Simulation summary

Q: What does DFT-PBEsol give for Sb_Te in a sheet of HfSeTe (1 in 12)?
A: The a-axis length is 3.780 Å, the thickness d from the bottommost to the topmost atom is 3.446 Å, the avg. dopant–NN distance (3 neighbors) is 2.900 Å and the ΔA_atom/A_atom is -0.817 %.

Task: estimate the DFT-PBEsol result for Sn_As in KHgAs (P63/mmc, hexagonal) (25% Sn).
Answer: a-axis length 4.570 Å, lattice parameter c 10.22 Å, avg. dopant–NN distance (3 neighbors) 2.698 Å and relative change in volume per atom 4.875 %

Task: estimate the DFT-PBE result for HfSiO4 (Pmma).
Answer: a-axis length 5.577 Å, b 5.929 Å, lattice parameter c 8.356 Å, D_calc 3.252 g/cm3, mean nearest-neighbour distance 1.725 Å and average distance between Si and its 4 nearest neighbours 1.635 Å
Experiment gives HfSiO4 (tetragonal, I41/amd) a density of 7 g/cm³ (298 K).

Q: What does DFT-PBEsol give for Sb substituting for Si in 3R-CaSi2 (R-3m) (under -1.2% of biaxial strain in the (0001) plane, 12.5% Sb)?
A: The a-axis length is 3.764 Å, the lattice parameter c is 16.06 Å, the avg. dopant–NN distance (3 neighbors) is 2.591 Å and the relative change in volume per atom is 2.028 %.